Calculated properties

The etch step (*O)3SiH + HF(g) → (*O)3SiF + H2(g) (HF replacing H) on α-cristobalite SiO2(101) with 4.9 Si-H per nm² (1.63 nm² cell) was studied in r2SCAN+rVV10, where its new Si-F bond length in the product equals 1.58 Å.
Within r2SCAN+rVV10, the etch step (*Si)2(*SiF)SiF + HF(g) → (*Si)2SiF2 + *SiHF (HF breaking the Si-Si dimer bond; biaxially strained by +2%) on Si(100)-(2×1), with one F on each dimer atom (1.23 nm² cell) is found to have a new Si-F bond length in the product of 1.59 Å and a new Si-H bond length in the product of 1.48 Å.